First-principles data

Crystal, Symmetry, Functional, Static dielectric constant, observed
stibnite Sb2S3, Pnma, revPBE+D3, 79, "static permittivity 180 (stibnite, along c, 298 K, eps33, at 1 kHz)"